Simulation summary

With rev-vdW-DF2, we obtain for the band of the Si-O stretch of O bonded to Mg and Si (the higher in wavenumber of 2 such; one mode per cell) at the reacting site before the step Mg-O-H* + HfCl4 → Mg-O-HfCl3* + HCl (earlier: MgCp2 binds at O-H and loses Cp as CpH, then H2O replaces the grafted group's Cp with OH, releasing CpH) on α-cristobalite SiO2(101) slab bearing 4.9 single silanols (≡Si-OH) per square nanometer of surface (computational cell 1.6 nm² in area) (remark: such values missed their lab check in r2SCAN+rVV10; other bonds also changed, which the equation doesn't show) a ν̃_harm of 1071 cm⁻¹.

With hybrid DFT (HSE06), we obtain for interstitial Mo in InAl3P4 (P-43m) (an ordered alloy) (remark: a lower state may be missing; this method missed its lab check on levels) a FWHM at 300 K of the luminescence from hole capture by a centre of charge 0 of 0.25 eV.

Calculations on NiCl on Ni-terminated δ-Ni2Si(100) (b < a < c setting) with 13.4 Si nm⁻² preadsorbed (slab area 1.05 × 10⁻¹⁴ cm² per cell) with optB88-vdW//rev-vdW-DF2 (remark: the same calculation in rev-vdW-DF2 missed its lab check on clean surfaces) yield a ΔE_f (vs. Ni(s), HCl(g), H2(g)) of -1.22 eV and a change in adsorption energy relative to the clean surface (positive = weaker binding) of 0.12 eV.

With DFT (r2SCAN), we obtain for the N_P–H_i pair in gallium phosphide (charge -1, C2v symmetry, local vibrational mode: the 4th highest of 6) (remark: the cell may be too small) a ν_harm of 539 cm⁻¹ and a harmonic frequency ω with nitrogen-15 substituted for the defect's nitrogen-14 atom of 522 cm⁻¹.